DFT results

At the r²SCAN level, TiCrTa2O8 (space group No. 44) shows a max. atomic spin moment ms of 2.486 μB and an excess enthalpy over a mechanical mixture of I41md CrTaO4 and I41md TiTaO4 of -5.632 meV atom⁻¹.